Calculated properties

Zr2Ag3Ge in Pmm2 by r2SCAN+SOC → D(E) averaged from about 0.2 eV below to about 0.2 eV above EF 0.384 states/eV per atom
ScAuAg in I4mm, +2% uniaxial strain along [110] by HSE06 → D(E) averaged from about 0.2 eV below to about 0.2 eV above EF 0.286 states/eV per atom, average band velocity magnitude at EF 6.787 10⁵ m/s, strain-induced change in total energy 4.362 meV atom⁻¹, uniaxial normal stress (compression negative) 3.654 GPa